Simulation summary

ion-pair production in the gas phase (e + PH₂(NH₂) → PH₂⁺ + NH₂⁻ + e) by PBE0-D3(BJ)//ωB97X-D3(BJ) (remark: not checked against measurements) → thermodynamic threshold energy at 0 K 12.58 eV
gas-phase dissociative ionization e⁻ + Ga(acac) → Ga⁺ + acac + 2 e⁻, acac: acetylacetonato by B2GP-PLYP-D3(BJ)//ωB97X-D3(BJ) (remark: not checked against measurements) → thermodynamic threshold energy at 0 K 10.43 eV
the gas-phase ion-pair formation e⁻ + ZrCl3(acac) → ZrCl3⁺ + acac⁻ + e⁻, acac: acetylacetonato by ωB97M-V//ωB97X-D3(BJ) (remark: not checked against measurements) → thermodynamic threshold energy at 0 K 10.31 eV
HSCH₂CH₂S⁺ (rearranged) + H + 2e⁻ channel in the electron ionization of gas-phase HSCH₂CH₂SH, parent molecule: 1,2-ethanedithiol by CCSD(T)//ωB97X-D3(BJ) (remark: not checked against measurements) → thermodynamic threshold energy at 0 K 10.41 eV
gas-phase dissociative ionization e⁻ + InCl2(dmp) → InCl2⁺ + dmp + 2 e⁻, dmp: 3-dimethylaminopropyl by ωB97M-V//ωB97X-D3(BJ) (remark: not checked against measurements) → thermodynamic threshold energy at 0 K 11.68 eV
gas-phase dissociative ionization e⁻ + Si(allyl)H3 → Si(allyl)H2⁺ + H + 2 e⁻ by PBE0-D3(BJ)//ωB97X-D3(BJ) (remark: not checked against measurements) → thermodynamic threshold energy at 0 K 10.18 eV
the gas-phase dissociative electron attachment e⁻ + SiH3O → Si(O)H2 + H⁻, parent molecule: siloxy radical by CCSD(T)//ωB97X-D3(BJ) (remark: not checked against measurements) → thermodynamic threshold energy at 0 K 0.48 eV
gas-phase dissociative electron attachment e⁻ + TiCp(OMe) → TiCp + OCH3⁻ by r²SCAN-D4//ωB97X-D3(BJ) (remark: not checked against measurements; a ground state's spin is unsure) → thermodynamic threshold energy at 0 K 3.53 eV
the gas-phase dissociative electron attachment e⁻ + RhCl2(NH2) → RhCl(NH2) + Cl⁻ by ωB97M-V//ωB97X-D3(BJ) (remark: not checked against measurements; unsure, as CCSD(T) disagrees; a ground state's spin is unsure) → thermodynamic threshold energy at 0 K -0.94 eV
gas-phase dissociative electron attachment e⁻ + As(tBu)Cl2 → As(tBu)Cl⁻ + Cl by ωB97M-V//ωB97X-D3(BJ) (remark: not checked against measurements) → thermodynamic threshold energy at 0 K 1.99 eV
gas-phase dissociative electron attachment e⁻ + ZrCl3(OtBu) → ZrCl2(OtBu)⁻ + Cl by r²SCAN-D4//ωB97X-D3(BJ) (remark: not checked against measurements) → thermodynamic threshold energy at 0 K 4.32 eV
gas-phase dissociative electron attachment e⁻ + BH2(tBu) → BH(tBu)⁻ + H by PBE0-D3(BJ)//ωB97X-D3(BJ) (remark: not checked against measurements; a ground state's spin is unsure) → thermodynamic threshold energy at 0 K 4.20 eV
gas-phase dissociative ionization e⁻ + CH3C≡CH → CH2C≡CH⁺ + H + 2 e⁻, parent molecule: propyne by ωB97M-V//ωB97X-D3(BJ) → thermodynamic threshold energy at 0 K 12.46 eV
the gas-phase dissociative electron attachment e⁻ + InH(OMe) → In(OMe)⁻ + H by B2GP-PLYP-D3(BJ)//ωB97X-D3(BJ) (remark: not checked against measurements) → thermodynamic threshold energy at 0 K 0.63 eV
gas-phase EI fragmentation Co(OAc) + e⁻ → [OAc]⁺ (rearrangement ion) + Co + 2e⁻ by PBE0-D3(BJ)//ωB97X-D3(BJ) (remark: not checked against measurements) → thermodynamic threshold energy at 0 K 11.49 eV
gas-phase dissociative ionization e⁻ + AlH(tBu) → Al(tBu)⁺ + H + 2 e⁻ by B2GP-PLYP-D3(BJ)//ωB97X-D3(BJ) (remark: not checked against measurements) → thermodynamic threshold energy at 0 K 8.88 eV